First-principles data

| crystal | theory | remark | SD of the minimum one-step O2 hopping barrier across sites bordering voids (charge state 0) [eV] |
|---|---|---|---|
| interstitial O2 in a-InGaZnO with In:Ga:Zn = 3:2:1 | DD-PBE0 | a learned potential made the glass; not checked against measurements; it may sooner change its charge at most sites; a lower hop is often missed; one hop doesn't show how mobile it is; the sites that gave a value needn't be typical | 0.31 |